Simulation summary

| crystal | symmetry | theory | formation energy [eV/atom] |
|---|---|---|---|
| SrIr2B2 | Fddd, no. 70 | PET-OMat-S (machine-learned potential) | -0.59 |
| Ga3BPAs2Sb | P1, no. 1 | PBEsol | -0.13 |